1. ZrC in Fm-3m, No. 225, lithium impurity atoms dissolved, rich limits from the elemental reference phases or the onset of spontaneous vacancy formation, neglecting secondary compound phases: optB86b-vdW on r2SCAN geometries (remark: the same calculation in r2SCAN missed its lab check) equilibrium activation energy for diffusion by the Zr vacancy mechanism, relative to its most stable site (Zr-rich limit) 11.72 eV, equilibrium Ea for Zr-vacancy-assisted diffusion from the ground-state site, C-rich 9.35 eV